{"formula": "otherwise hydrogen-covered silicon (110) face", "case": "band of the wag of SiH2 bonded to Cl and Ge (one mode per cell) at the reacting site before the step SiH2Cl* → SiH* + HCl(g) (at two bonded surface atoms (Ge-SiH2Cl and Ge-H)), supercell cross-section 1.3 nm²", "xc": "GGA-PBEsol", "ν̃_harm [1/cm]": 749}
{"formula": "α-cristobalite SiO2(101) surface with 4.9 NH2/nm²", "case": "band of the symmetric N-H stretch of NH2 bonded to Si (4 modes per cell) at the reacting site after the step N-H* + HfCl4 → N-HfCl3* + HCl, supercell cross-section 1.6 nm²", "xc": "r²SCAN+rVV10", "remark": "such values missed their lab check in r2SCAN+rVV10; one of several forms of this termination; the product may have lower forms", "intensity-weighted harmonic frequency ΣI_iω_i/ΣI_i [1/cm]": 3468, "0→1 transition wavenumber (Morse oscillator estimate) [1/cm]": 3305, "harmonic frequency ω of the deuterated analog (D for H) [1/cm]": 2513}